Calculated properties

With r²SCAN, we obtain for hydrogen interstitial in low-density a-InGaZnO₄ with a density of 4.75 g cm⁻³ (charge -1, with H bonded to Ga at 1.56 Å, Ga at 2.00 Å, and 2.25 Å from the nearest O) (remark: a learned potential made the glass; this method's wavenumbers just missed their lab check) a maximum harmonic vibrational wavenumber of H of 1929 cm⁻¹ and a q_Bader(H) of -0.42 e. Calculations on an O vacancy occupied by a single H atom in amorphous In-Ga-Zn-O (In:Ga:Zn = 2:3:1) (charge -1, with H bonded to In at 1.78 Å, Ga at 1.94 Å, and 2.36 Å from the nearest O) with r²SCAN (remark: a learned potential made the glass; this method's wavenumbers just missed their lab check) yield a maximum harmonic vibrational wavenumber of H of 1644 cm⁻¹ and a q_Bader(H) of -0.41 e.